DFT results

ZrSe (Cmcm) by HSE06 (remark: doubtful: it includes the strain energy of another functional's geometry) => structural energy difference relative to the P6̄m2 form 111.1 meV atom⁻¹
ruthenium monoboride (RuB) (I4₁md) by HSE06 (remark: doubtful: it includes the strain energy of another functional's geometry) => structural energy difference relative to the P6̄m2 form 93.63 meV atom⁻¹